Computed values

Task: estimate the HSE06 hybrid DFT result for Sn_Si–Fe_i in diamond cubic elemental silicon (charge +1, spin 3/2, about C2v symmetry, nucleus: Si with 4 Si at 2.34 to 2.36 Å, 4.55 Å from the atom with the most spin, mean of 4 alike) (remark: the isotropic part lacks core polarization).
Answer: isotropic ²⁹Si hyperfine coupling a -3.09 MHz and axial ²⁹Si hyperfine coupling b (A∥ = a + 2b) -0.43 MHz